HSE06 hybrid DFT predicts that the C–Cl complex (C_Al–Cl_O) in sapphire (Al2O3) (minimum-energy configuration at every charge state) (remark: not checked against measurements) has a hydrostatic strain-induced shift in formation energy for charge state q = 0 at ΔV/V = -1.5% of 282 meV, a hydrostatic strain-induced shift in formation energy for charge state q = 0 at ΔV/V = +1.5% of -293 meV, an E_form(ε_biax = -2%) − E_form(ε_biax = 0), (001) plane, q = 0 of 578 meV, an E_form(ε_biax = +2%) − E_form(ε_biax = 0), (001) plane, q = 0 of -696 meV, a strain-induced shift in formation energy for the lowest-energy defect orientation, uniaxial stress along [100], -1% strain, q = 0 of 64 meV and a strain-induced shift in formation energy for the lowest-energy defect orientation, uniaxial stress along [100], +1% strain, q = 0 of -163 meV.
HSE06 hybrid DFT gives the Al–C complex (Al_Si–C_i) in 4H-SiC in #186 (minimum-energy configuration at every charge state) (remark: not checked against measurements) a hydrostatic strain-induced shift in formation energy for charge state q = 0 at ΔV/V = -1.5% of 306 meV, a hydrostatic strain-induced shift in formation energy for charge state q = 0 at ΔV/V = +1.5% of -299 meV, an E_form(ε_biax = -2%) − E_form(ε_biax = 0), (001) plane, q = 0 of 872 meV, an E_form(ε_biax = +2%) − E_form(ε_biax = 0), (001) plane, q = 0 of -874 meV, a strain-induced shift in formation energy for the lowest-energy defect orientation, uniaxial stress along [100], -1% strain, q = 0 of 105 meV and a strain-induced shift in formation energy for the lowest-energy defect orientation, uniaxial stress along [100], +1% strain, q = 0 of -297 meV.